Computed values

tetragonal FeCa<sub>2</sub>LiN<sub>2</sub> in P4<sub>2</sub>/mnm, tetragonal by DFT-r2SCAN => modulus of the calcium nuclear quadrupole coupling e²Qq/h 2.02 MHz, highest pure quadrupole resonance frequency of calcium 0.432 MHz, zz component of the Fe electric-field-gradient tensor in its principal axis system -18.8 ×10²¹ V/m², EFG asymmetry (Fe) 0.11, zz component of the N electric-field-gradient tensor in its principal axis system -1.58 ×10²¹ V/m², EFG asymmetry (N) 0.56